Simulation summary

| crystal | space group | theory | remark | energy of mixing ΔE_mix (reference states: Ta2CS2 and Ta2CSe2, both in space group R-3m) [meV per atom] |
|---|---|---|---|---|
| Ta4C2SeS3 | #6 | r2SCAN meta-GGA | doubtful: it includes the strain energy of another functional's geometry | 0.306 |